First-principles data

Q: What does r2SCAN give for the Cu7Ni3 (010) surface (C2/m) (film 5.3 angstroms in thickness)?
A: The γ_surf is 2.07 J/m2.

Q: What does PBEsol give for the (110) surface of Y5PtAu4 (P4/mmm) (10.0 Å film)?
A: The γ_surf is 1.10 J/m2.

Q: What does MACE-MPA-0 (machine-learned potential) give for the Hf2MgO5 (010) surface (Cmcm) (film 10.3 angstroms in thickness)?
A: The γ_surf is 1.54 J/m2.

Q: What does HISS+SOC give for the (100) surface of In4GaP4As (I-4m2) (6.2 Å film) (remark: doubtful: it includes the strain energy of another functional's geometry)?
A: The γ_surf is 0.81 J/m2.

Q: What does optPBE-vdW give for the CaNi2P4 (010) surface (Fddd) (film 11.5 angstroms in thickness) (remark: doubtful: it includes the strain energy of another functional's geometry)?
A: The γ_surf is 1.08 J/m2.

Q: What does PBEsol give for the BaCoGe2Rh (100) surface (I-4m2) (film 6.1 angstroms in thickness)?
A: The γ_surf is 1.25 J/m2.

Task: estimate the r²SCAN+SOC result for the (010) surface of HgZnS2 (Cm) (7.9 Å film) (remark: doubtful: it includes the strain energy of another functional's geometry).
Answer: γ_surf 0.34 J/m2

Q: What does SevenNet-l3i5 (machine-learned potential) give for the NiSiZr (11-20) surface (P63mc) (film 4.0 angstroms in thickness) (remark: doubtful)?
A: The γ_surf is 1.91 J/m2.